Simulation summary

crystal, theory, remark, result
trigonal Sb2Te(0001) with a hexagonal PdTe(10-10) overlayer, r²SCAN+rVV10, -, ideal work of separation (W_sep) 0.43 J/m2; shortest interatomic distance across the interface 3.09 Å; work function difference (PdTe minus Sb2Te) 0.65 eV
hexagonal Nb2AlC(0001) with a fcc Pt(111) overlayer, r²SCAN+rVV10, -, ideal work of separation (W_sep) 6.01 J/m2; shortest interatomic distance across the interface 2.53 Å; work function difference (Pt minus Nb2AlC) 1.03 eV
tetragonal BaSrTi2O6(100) [perovskite (110)] with a cubic AlP(110) overlayer, r²SCAN+rVV10, -, ideal work of separation (W_sep) 1.56 J/m2; shortest interatomic distance across the interface 1.82 Å; interfacial dipole 2.20 eV
Nb(110) bonded to WSi-ended W5Si3(110), r²SCAN+rVV10, this method failed its lab check, separation work 4.79 J/m2; Wad (capped at 2γ_metal) 4.79 J/m2; contact angle θ 21 deg
rhombohedral Sb2Te3(0001) with a trigonal Er2O2Se(0001) overlayer, r²SCAN+rVV10, -, ideal work of separation (W_sep) 0.32 J/m2; shortest interatomic distance across the interface 3.23 Å; interfacial dipole 0.05 eV
orthorhombic BaMgF4(010) with a cubic GeTe(110) overlayer, r²SCAN+rVV10, -, ideal work of separation (W_sep) 0.35 J/m2; shortest interatomic distance across the interface 3.25 Å; interfacial dipole -0.06 eV
tetragonal SnO2(100) with a trigonal Tm2O2S(0001) overlayer, r²SCAN+rVV10, -, ideal work of separation (W_sep) 1.77 J/m2; shortest interatomic distance across the interface 2.05 Å; interfacial dipole -2.14 eV
chalcopyrite MgGeAs2(110) with a hexagonal BeO(10-10) overlayer, r²SCAN+rVV10, -, ideal work of separation (W_sep) 0.80 J/m2; shortest interatomic distance across the interface 2.05 Å; interfacial dipole -0.51 eV
Ga(010) bonded to LiNbO3(11−20), r²SCAN+rVV10, this method failed a lab check: a work of adhesion's change between two substrates, separation work 0.77 J/m2; Wad (capped at 2γ_metal) 0.77 J/m2; contact angle θ 114 deg
trigonal Te(10-10) with an orthorhombic Sr3Sn2O7(100) overlayer, r²SCAN+rVV10, -, ideal work of separation (W_sep) 0.42 J/m2; shortest interatomic distance across the interface 2.23 Å; interfacial dipole -1.55 eV
tetragonal Fe2B(001) with an orthorhombic TiSi(210) overlayer, r²SCAN+rVV10, -, ideal work of separation (W_sep) 4.06 J/m2; shortest interatomic distance across the interface 2.06 Å; work function difference (TiSi minus Fe2B) -0.80 eV
F-43m HfPdSn(110) on P42/mnm MgF2(100), r²SCAN+rVV10, -, ideal work of separation (W_sep) 0.61 J/m2; shortest interatomic distance across the interface 2.13 Å; interfacial dipole -0.10 eV